{"formula": "product complex of the gas-phase protolysis MnCp2 + HI → MnCpI + CpH", "case": "sextet", "xc": "ωB97X-D3(BJ)", "net Hirshfeld charge on the first reactant moiety [e]": 0.26, "net spin population on the first reactant fragment": 4.87}
{"formula": "exit-channel complex of the protolysis RhCl3(g) + HBr(g) → RhBrCl2(g) + HCl(g)", "case": "spin multiplicity 1", "xc": "ωB97X-D3(BJ)", "net Hirshfeld charge on the first reactant moiety [e]": 0.00}